r²SCAN run on PtCo, (11-20) slab, ≈8-Å-thick layer, film plane {110} in the underlying cubic frame, outermost Co exchanged for Ir finished: net spin moment = 1.0 μB per atom
PBE run on W2Cr2P3N (P3m1) finished: net spin moment = 0.3 μB per atom